DFT results

HfTiAg (I4mm); PBEsol+SOC; calculated band gap: 0.00 eV
B20 CoSi, +1.5% biaxial strain in the (110) plane; N12; calculated band gap: 0.00 eV
LiNbO3-type MgTiO3 (R3c), +2% biaxial strain in the (0001) plane, other dimensions held; AM05; calculated band gap: 3.47 eV; vs measured: unstrained MgTiO3 (R-3): band gap = 3.7 eV (298 K)
Mo2STe3 (Pm); HSE06; calculated band gap: 0.00 eV
Si3Ge7 (I-4m2); HSE06; calculated band gap: 0.93 eV
Cd2Zn2Se3Te (P3m1); PBE0; calculated band gap: 1.40 eV
K2HgSiTe4 (I-42m), +1.5% uniaxial strain along [001], other dimensions held; HSE06; calculated band gap: 1.62 eV
ZrIrGa5 (P4/mmm), +1% biaxial strain in the (001) plane; PBEsol; calculated band gap: 0.00 eV
TaRuN (P4/nmm); HSE06; calculated band gap: 0.00 eV
C6H6F8O6 (C2/c), at 3 GPa; HSE06+D3(BJ) (remark: doubtful: the cell may not be fully relaxed); calculated band gap: 6.45 eV
Sr2MnReO6 (Fm-3m), at 16 GPa; r2SCAN (remark: doubtful); calculated band gap: 0.00 eV
C6H2B2Cl2O4 (P-1), at 2 GPa; HSE06+D3; calculated band gap: 4.30 eV
Pb3SnTe4 (C2/m), -1% biaxial strain in the (001) plane; MS2; calculated band gap: 0.36 eV
MgCdSSe (R3m), -1.5% uniaxial strain along [0001]; r2SCAN+D4; calculated band gap: 1.80 eV
AuBiO2 (P63/mmc); PBEsol; calculated band gap: 0.36 eV
C14H14B2N2O12Pt (P-1), at 3 GPa; DSH; calculated band gap: 4.77 eV